First-principles data

Compound, Theory, Ag-C bond length to the leaving ligand in the reactant [Å], Total Wiberg-Mayer bond order to the dissociating ligand, Total Bader charge of the departing ligand in the reactant complex [e], "Bond snapping energy (electronic, unrelaxed fragments) [kJ mol⁻¹]"
the gas-phase reaction AgCl(C2H4) → AgCl + C2H4, PBE0-D3(BJ), 2.251, 0.51, 0.13, 127